Calculated properties

With r2SCAN ΔSCF on HSE06 geometries, we obtain for the mean line of the regular Si atoms inside the amorphous SiO2 on the channel's upper face in a stack of La-doped HfO2/SiO2 on Si(001) (remark: one small model of the interface; includes this model's interface dipole) a core-level Si 2p binding energy (from the valence band maximum of Si, calibrated to one measured line) of 103.16 eV.
With PBEsol ΔSCF on r2SCAN geometries, we obtain for a Si atom (bonded to 3 O at 1.60 to 1.62 Å and 1 F at 1.61 Å; bonded to the added F; 2.9 Å into the amorphous SiO2 from the electrode's outer plane) at F on O's site (2.4 Å into the amorphous SiO2 from the electrode's outer plane) in a stack of Ru(0001)–amorphous SiO2–Ru(0001) junction with O added at an areal density of 1.1 nm⁻² (remark: atoms' shifts narrowly missed their lab check; one small model of the interface; the oxide's binding energies are probably too high) a core-level Si 2p binding energy (from the Fermi level, calibrated to one measured line) of 103.02 eV.
Calculations on the mean line of the regular Si atoms inside the 3C-SiC in a stack of SiO2 on 3C-SiC(001) with r2SCAN ΔSCF on HSE06 geometries (remark: one small model of the interface) yield a core-level Si 2p binding energy (from the valence band maximum of 3C-SiC, calibrated to one measured line) of 99.51 eV.
With HSE06 ΔSCF, we obtain for the mean line of the regular Si atoms inside the Si in a stack of SiO2 on (001) silicon (model 3) (remark: one small model of the interface) a core-level Si 2p binding energy (from the valence band maximum of Si, calibrated to one measured line) of 99.15 eV.